Simulation summary

compound	symmetry	method	result
NaHS<sub>4</sub>	P-1	r2SCAN+rVV10 shifted to the HSE06 gap	α<sub>dir</sub>(589 nm) 11 per μm
C<sub>19</sub>H<sub>12</sub>O<sub>2</sub>S	P-1	r2SCAN+rVV10 shifted to the HSE06 gap	α<sub>dir</sub>(589 nm) 9.5 per μm
Na<sub>2</sub>Tl<sub>2</sub>OsO<sub>6</sub>	C2/m	r2SCAN shifted to the HSE06 gap	α<sub>dir</sub>(589 nm) 30 per μm
CsAt<sub>2</sub>	I4/mmm	r2SCAN+rVV10 shifted to the HSE06 gap	α<sub>dir</sub>(589 nm) 23 per μm
Ba<sub>2</sub>Ag<sub>2</sub>F<sub>7</sub>	C2/m	r2SCAN shifted to the HSE06 gap	α<sub>dir</sub>(589 nm) 9.8 per μm; theoretical maximum power conversion efficiency of a 0.5 μm thick solar cell from direct absorption 16.8 %
K2NiVS4	Fddd	r2SCAN+rVV10 shifted to the HSE06 gap	α<sub>dir</sub>(589 nm) 19 per μm
Na<sub>2</sub>Hg<sub>2</sub>IrO<sub>6</sub>	C2/m	r2SCAN shifted to the HSE06 gap	α<sub>dir</sub>(589 nm) 3.7 per μm
AmSi<sub>2</sub>O<sub>2</sub>N<sub>2</sub>	P1	r2SCAN shifted to the HSE06 gap	α<sub>dir</sub>(589 nm) 4.5 per μm
MgV<sub>3</sub>O<sub>8</sub>	Cm	r2SCAN+U shifted to the HSE06 gap	α<sub>dir</sub>(589 nm) 18 per μm
Fe<sub>6</sub>O<sub>7</sub>F<sub>5</sub>	Pm	r2SCAN+U shifted to the HSE06 gap	α<sub>dir</sub>(589 nm) 6.2 per μm
In<sub>2</sub>Te<sub>3</sub>	Cm	r2SCAN+rVV10 shifted to the HSE06 gap	α<sub>dir</sub>(589 nm) 44 per μm
CsGaNpBr<sub>6</sub>	P312	r2SCAN+rVV10 shifted to the HSE06 gap	α<sub>dir</sub>(589 nm) 14 per μm
C<sub>44</sub>H<sub>30</sub>N<sub>4</sub>	P-1	r2SCAN+rVV10 shifted to the HSE06 gap	α<sub>dir</sub>(589 nm) 34 per μm
YbTcSi<sub>2</sub>O<sub>7</sub>	C2	r2SCAN shifted to the HSE06 gap	α<sub>dir</sub>(589 nm) 0.56 per μm; theoretical maximum power conversion efficiency of a 0.5 μm thick solar cell from direct absorption 17.8 %
BaSeS	Cccm	r2SCAN+rVV10 shifted to the HSE06 gap	α<sub>dir</sub>(589 nm) 9.8 per μm
CsAuBrCl<sub>2</sub>	I4/mmm	r2SCAN+rVV10 shifted to the HSE06 gap	α<sub>dir</sub>(589 nm) 45 per μm
Sr<sub>5</sub>La<sub>5</sub>CuNi<sub>4</sub>O<sub>20</sub>	P1	r2SCAN+U shifted to the HSE06 gap	α<sub>dir</sub>(589 nm) 23 per μm
Ba<sub>2</sub>PaOsO<sub>8</sub>	P-1	r2SCAN shifted to the HSE06 gap	α<sub>dir</sub>(589 nm) 11 per μm
Ag<sub>3</sub>BiF<sub>7</sub>	Cm	r2SCAN shifted to the HSE06 gap	α<sub>dir</sub>(589 nm) 6.1 per μm
KBiGeS<sub>3</sub>	P2<sub>1</sub>/m	r2SCAN+rVV10 shifted to the HSE06 gap	α<sub>dir</sub>(589 nm) 9.9 per μm
AgCu2RuF8	P-1	r2SCAN shifted to the HSE06 gap	α<sub>dir</sub>(589 nm) 13 per μm
Au<sub>2</sub>Am(SO<sub>4</sub>)<sub>4</sub>	C2/m	r2SCAN shifted to the HSE06 gap	α<sub>dir</sub>(589 nm) 23 per μm
RbHgF	P4/nmm	r2SCAN+rVV10 shifted to the HSE06 gap	α<sub>dir</sub>(589 nm) 19 per μm
InSbSeS<sub>2</sub>	P2<sub>1</sub>/m	r2SCAN+rVV10 shifted to the HSE06 gap	α<sub>dir</sub>(589 nm) 15 per μm